Computed values

1. trigonal TaWSSe3 (space group P-3m1), I substitutional on Se (site 2 of 3), 1 in 18: r²SCAN (remark: doubtful: it includes the strain energy of another functional's geometry) substitution energy 0.5 eV